Calculated properties

PdIrGe (Pnma) was studied in r2SCAN, where its mean atomic volume equals 15 Å³ per atom. Within r2SCAN+U, WCu$_{2}$PbO$_{6}$ (Cmcm) is found to have a ΔH$_{f}$ of -1.4 eV atom⁻¹. Within Boltzmann equation in r2SCAN, Ta$_{2}$Sn$_{2}$Pb$_{4}$O$_{13}$ (C222$_{1}$) (temperature: 300) is found to have a r2SCAN average phonon linewidth-to-frequency ratio at room temperature of 10.3 %. MgK$_{6}$Cl$_{8}$ (Cmce) was studied in r2SCAN, where its ΔH$_{f}$ equals -2.2 eV atom⁻¹.